Q: What does DD-PBE0 on HSE06 geometries give for a complex of tungsten at the hafnium position and tin at the hafnium position in monoclinic HfO$_2$ (P2$_1$/c) (charge -1, spin 1/2, about C1 symmetry, nucleus: O with 2 Hf at 2.01 to 2.09 Å and 1 Sn at 2.09 Å, 3.85 Å from the atom with the most spin) (remark: this charge is never the stable one; may be spin-contaminated)?
A: The ¹⁷O Fermi contact term is 66.9 MHz, the axial component of the ¹⁷O hyperfine tensor, (A∥ − A$_{iso}$)/2 is 8.85 MHz, the C$_Q$(¹⁷O) is -2.60 MHz and the spin-up minus spin-down electron count in the atom's Voronoi cell is -0.057 electrons.

Task: estimate the hybrid DFT (HSE06) result for interstitial Pt in α-Al2O3 (R-3c) (charge -1, spin 1/2, about C1 symmetry, nucleus: O with 3 Al at 1.78 to 1.89 Å and 1 Pt at 2.24 Å, 2.24 Å from the atom with the most spin) (remark: this charge is never the stable one).
Answer: ¹⁷O Fermi contact term -133 MHz, axial component of the ¹⁷O hyperfine tensor, (A∥ − A$_{iso}$)/2 -17.4 MHz, C$_Q$(¹⁷O) -1.55 MHz, η 0.46, spin-up minus spin-down electron count in the atom's Voronoi cell 0.108 electrons and s contribution to the site's PAW-sphere spin magnetisation 0.015 electrons